Simulation summary

O interstitial defect near the interface between SiO2 and the underlying Si3N4 (host a-SiO2, depth from interface 1: 5.5 Å, bonded neighbors: 2 Si at q = 0, 2 Si at q = -2) was studied in hybrid DFT (HSE06) (remark: one site in one model; a metastable level; the defect moves or rebonds away from this site; this method missed its lab check), where its (0/-1) charge transition level above the a-Si3N4 VBM equals 1.70 eV, its (0/-1) charge transition level below the CBM of amorphous Si3N4 equals 2.74 eV, its (0/-1) charge transition level above the a-SiO2 VBM equals 4.09 eV and its (0/-1) charge transition level below the CBM of amorphous SiO2 equals 3.38 eV.